Calculated properties

Calculations on C10H9NO5S [P-1] with r²SCAN+rVV10 yield an E(VB) − E(VB−1) of 0.00 eV.
Calculations on the rubidium potassium cadmium bromide RbKCdBr4 [P21/m] with r²SCAN+rVV10 yield an E(VB) − E(VB−1) of 0.00 eV.
With r²SCAN+rVV10, we obtain for C7H8BrNO2 [P21/c] an E(VB) − E(VB−1) of 0.00 eV.
With r2SCAN, we obtain for TaSbO5 [C2/c] an E(VB) − E(VB−1) of 0.30 eV.
With r2SCAN, we obtain for the strontium calcium zinc fluoride SrCa2ZnF8 [P2/m] an E(VB) − E(VB−1) of 0.06 eV.
Calculations on LiRaYO3 [Cmcm] with r2SCAN yield an E(VB) − E(VB−1) of 0.00 eV.
Calculations on Rb3InSi5O12(OH)2 [Cc] with r2SCAN yield an E(VB) − E(VB−1) of 0.00 eV.
With r2SCAN, we obtain for Ce2N2Se [P-3m1] an E(VB) − E(VB−1) of 0.25 eV.
Calculations on the potassium holmium zinc selenide KHoZnSe3 [Cmcm] with r²SCAN+rVV10 yield an E(VB) − E(VB−1) of 0.02 eV.
Calculations on the rubidium neodymium actinium telluride Rb3NdAc2Te6 [C2/m] with r²SCAN+rVV10 yield an E(VB) − E(VB−1) of 0.00 eV.
With r²SCAN+rVV10, we obtain for AgInTeSe [I212121] an E(VB) − E(VB−1) of 0.01 eV.
With r²SCAN+rVV10, we obtain for RbKPb2Sb2 [P3m1] an E(VB) − E(VB−1) of 0.52 eV.
With r²SCAN+rVV10, we obtain for C10H9NO3S [P-1] an E(VB) − E(VB−1) of 0.02 eV.
Calculations on the sodium promethium hafnium sulfide Na3Pm3HfS8 [R-3m] with r²SCAN+rVV10 yield an E(VB) − E(VB−1) of 0.00 eV.
Calculations on the sodium lead indium chloride NaPbInCl6 [P-31c] with r²SCAN+rVV10 yield an E(VB) − E(VB−1) of 0.28 eV.
With r2SCAN, we obtain for K2B6H6 [Fm-3m] an E(VB) − E(VB−1) of 0.00 eV.
Calculations on NaLi2SbCl8 [P-1] with r²SCAN+rVV10 yield an E(VB) − E(VB−1) of 0.01 eV.
Calculations on the Sc-Rh-Al compound Sc2RhAl [F-43m] with r2SCAN yield an E(VB) − E(VB−1) of 0.00 eV.
Calculations on (NH3OH)Cl [P21/c] with r²SCAN+rVV10 yield an E(VB) − E(VB−1) of 0.00 eV.
Calculations on the Ti-Rh-Sn compound TiRhSn [Cm] with r2SCAN yield an E(VB) − E(VB−1) of 0.38 eV.
With r2SCAN, we obtain for gamma-Na2BeF4 [Pnma] an E(VB) − E(VB−1) of 0.00 eV.
Calculations on Cs4PbO4 [P21/c] with r²SCAN+rVV10 yield an E(VB) − E(VB−1) of 0.00 eV.
With r²SCAN+rVV10, we obtain for Ge(NH3)2F4 [P21/c] an E(VB) − E(VB−1) of 0.01 eV.
Calculations on the lutetium titanium oxide Lu2TiO5 [Cmcm] with r2SCAN yield an E(VB) − E(VB−1) of 0.29 eV.
With r2SCAN, we obtain for Rb3In(OH)6 [R-3c] an E(VB) − E(VB−1) of 0.00 eV.
With r²SCAN+rVV10, we obtain for matlockite-type CaIF an E(VB) − E(VB−1) of 0.00 eV.
With r²SCAN+rVV10, we obtain for defect chalcopyrite ZnGa2Te4 [I-4] an E(VB) − E(VB−1) of 0.00 eV.
With r2SCAN, we obtain for Ba3PbZr2O9 [P-3m1] an E(VB) − E(VB−1) of 0.00 eV.
With r²SCAN+rVV10, we obtain for CsTl2In3Br6 [C2/m] an E(VB) − E(VB−1) of 0.35 eV.
With r2SCAN, we obtain for AlSiAs3 [Pnma] an E(VB) − E(VB−1) of 0.00 eV.
Calculations on C3H5N3O2 [Pna21] with r²SCAN+rVV10 yield an E(VB) − E(VB−1) of 0.00 eV.
With r²SCAN+rVV10, we obtain for the gallium aluminum antimonide GaAlSb2 [I-42d] an E(VB) − E(VB−1) of 0.00 eV.